First-principles data

compound; method; remark; reaction energy with each species adsorbed separately [eV]
the reaction cyclo[CH(SiH3)CHCHCHCH]* → cyclo[CH(SiH2)CHCHCHCH]* + H* on Si-terminated HfSi(210) (axes b < c < a); rev-vdW-DF2; not checked against measurements; 0.11